Simulation summary

rock-salt CaS (Fm-3m, no. 225) by PET-MAD-S 1.6 (machine-learned potential) -> average lattice thermal conductivity at room temperature 24.33 W/(m K), average κ_L at room temperature (isotopically pure) 26.13 W/(m K)
griceite (LiF), (111) in-plane biaxial strain of -2% by PET-MAD-S 1.6 (machine-learned potential) -> average lattice thermal conductivity at room temperature 18.44 W/(m K), in-plane (⊥ c) lattice thermal conductivity at room temperature 18.15 W/(m K), c-axis phonon thermal conductivity κ_ph at room temperature 19.00 W/(m K), average κ_L at room temperature (isotopically pure) 18.60 W/(m K) [measured: LiF (Fm-3m): thermal conductivity = 10.4 W/(m K) (single crystal, 309 K, air grown); unstrained LiF (Fm-3m): thermal conductivity = 11.3 W/(m K) (300 K); unstrained LiF (cubic, Fm-3m): thermal conductivity = 11.3 W/(m K)]